cubic UNi4Zn (space group F-43m, no. 216), Hf on the U site (Hf_U), 1 in 4
functional: HSE06
ΔE_sub: -1.1 eV

triclinic LaMnAl11 (space group P-1, no. 2), Ni on the Al site (Ni_Al) (next to 10 Al), 1 in 22
functional: r2SCAN
ΔE_sub: -1.6 eV

Ba3Hf2InO9 (space group P-3m1), Sr substituting for Ba (site 1 of 2), 1 in 6
functional: PBEsol
ΔE_sub: 0.2 eV

MnZn2WO6 (space group R3), Cd substituting for Mn, 1 in 4
functional: r2SCAN
remark: not the ground state
ΔE_sub: 1.6 eV

MoSi2-type Ti2Pd (space group I4/mmm, no. 139), Ir on the Ti site (Ir_Ti), 1 in 18
functional: r2SCAN+SOC
remark: doubtful: it includes the strain energy of another functional's geometry
ΔE_sub: -0.3 eV

triclinic Pb7S2Se3Te2 (space group P-1, no. 2), Cl on the Se site (Cl_Se) (site 1 of 2), 1 in 6
functional: MACE-MPA-0 (machine-learned potential)
ΔE_sub: -0.6 eV

AsP3 (space group Cm), Sn substituting for As, 1 in 12
functional: rVV10
ΔE_sub: 0.1 eV

monoclinic Hg3Zn5S4Te4 (space group Pm, no. 6), Sb on the Te site (Sb_Te) (site 4 of 4), 1 in 8
functional: r2SCAN+SOC
ΔE_sub: 1.4 eV